Formula & Symmetry & Method & Optical absorption per unit volume of a small spherical particle in water between 400 and 700 nm [μm²/μm³] & Optical absorption per unit volume of a small spherical particle in water between 700 and 1350 nm [μm²/μm³] \\
\hline
Ti$_{2}$IrSe$_{6}$ & C2/m, monoclinic & r²SCAN+rVV10 & 11 & 4.9 \\
Bi$_{2}$SbSe$_{3}$ & P$\bar{3}$m1, trigonal & r²SCAN+rVV10 & 5.2 & 2.0 \\
Ti3AgN & Pm-3m & r²SCAN & 15 & 4.0 \\
Sc$_{3}$PtAg$_{2}$ & P4/mmm, tetragonal & r²SCAN & 29 & 8.6 \\
MnCoGa$_{2}$ & P4/mmm, tetragonal & r²SCAN & 12 & 3.5 \\
Mg2Pd21P6 & Fm-3m & r²SCAN & 21 & 4.4 \\
Ca$_{2}$Pd$_{3}$Pt & R$\bar{3}$m, rhombohedral & r²SCAN & 21 & 4.4 \\
Sc$_{4}$AuC$_{2}$Sb & P$\bar{6}$m2, hexagonal & r²SCAN & 15 & 7.6 \\
MoPdPt4 & C2/m & r²SCAN & 8.1 & 2.7 \\
CaIr$_{3}$Si$_{2}$ & P6/mmm, hexagonal & r²SCAN & 22 & 4.3 \\
DyCo2B2 & I4/mmm & r²SCAN & 20 & 6.1 \\
Y$_{2}$PdCu$_{3}$Ge$_{4}$ & P$\bar{4}$m2, tetragonal & r²SCAN & 17 & 6.1 \\
LaCo$_{3}$Si$_{2}$ & Imma, orthorhombic & r²SCAN & 16 & 5.0 \\
ScZnGe & P6$_{3}$/mmc, hexagonal & r²SCAN & 13 & 3.3 \\
NdCoGe3 & I4mm & r²SCAN & 12 & 3.4 \\
Zr$_{3}$RhPdAuZn$_{3}$ & P$\bar{6}$, hexagonal & r²SCAN & 14 & 5.2 \\
Ca3PdGe3 & Cmcm & r²SCAN & 18 & 4.4 \\
dimolybdenum carbide (Mo$_{2}$C) & P$\bar{3}$1m, trigonal & r²SCAN & 11 & 4.7 \\
La$_{2}$Zn$_{2}$N$_{3}$ & C2/m, monoclinic & r²SCAN & 8.6 & 9.1 \\
Sc4AuSiN & Cmcm & r²SCAN & 15 & 5.7 \\
SrRhSn$_{5}$ & P4/mmm, tetragonal & r²SCAN & 13 & 3.6 \\
PbMgOsO6 & P312 & r²SCAN & 17 & 7.6 \\
Au$_{6}$In$_{2}$Si & R$\bar{3}$m, rhombohedral & r²SCAN & 16 & 2.8 \\
ZnInGaSn & F$\bar{4}$3m, cubic & r²SCAN & 2.3 & 0.72 \\